Simulation summary

r2SCAN+rVV10 run on clean Pd(111) surface, surface Pd atom (bonded to 9 Pd, and to O of the adsorbate; level with the adsorbate-free surface's top heavy atom; one of 6 alike) beside reacted O3 (split into O2 (on Pd) and O (on Pd)), 0.95 nm⁻² coverage (remark: other products may be lower) finished: shortest bond length Pd-Pd = 2.70 Å, longest bond length Pd-Pd = 2.86 Å, bond length Pd-O (to the adsorbate) = 1.98 Å